| Crystal | Space group | System | Theory | Remark | Energy relative to the R3m order with 57% unlike pairs [meV/atom] |
|---|---|---|---|---|---|
| TiAlCu3 | R3m | R3m order with 50% unlike pairs | BEEF-vdW | doubtful: it includes the strain energy of another functional's geometry | 12.95 |